Simulation summary

Task: estimate the HSE06 result for a rhodium interstitial defect (Rh(i)) in diamond cubic Si (charge +1, spin 1, about Td symmetry, nucleus: Si with 4 Si at 2.33 to 2.40 Å and 1 Rh at 2.48 Å, 2.48 Å from the atom with the most spin, mean of 4 alike) (remark: the isotropic part lacks core polarization).
Answer: smallest-magnitude principal value of the ²⁹Si hyperfine tensor -1.02 MHz, intermediate-magnitude principal value of the ²⁹Si hyperfine tensor -13.0 MHz and ²⁹Si principal hyperfine coupling constant of largest magnitude -13.0 MHz

Q: What does rev-vdW-DF2 give for O2 adsorbed on Ir(111) precovered with 7.8 CO per nm² (1.03 nm² cell)?
A: The net charge of the adsorbed species by Bader analysis is -0.72 e, the work-function difference between the surface with and without the adsorbate is 0.10 eV and the highest harmonic vibrational frequency of the adsorbate is 701 cm^-1.

Task: estimate the HSE06 ΔSCF on r2SCAN+rVV10 geometries result for a C atom (in C4H10AlO3; bonded to 2 H, O and C) of the adsorbed product of the step O-AlEt2* + O3 → O-AlEt(CH2CH2-OOOH)* (earlier: AlEt3 monomer binds at O-H and loses Et as C2H6) on surface-hydroxylated (0001) α-Al2O3 (areal density of bridging OH = 15.3 nm⁻²) (adsorption density 0.73 nm⁻²) (remark: not checked against measurements; the product may have lower forms).
Answer: C 1s core-level shift with respect to C bound to 3 H and one C in gas-phase triethylaluminum 0.13 eV

Q: What does rev-vdW-DF2 give for the reaction HfF* → Hf* + F* on Si-terminated HfSi(210) (axes b < c < a) (remark: this method puts whole depositions too far uphill)?
A: The ΔrE for separately adsorbed species is 0.95 eV.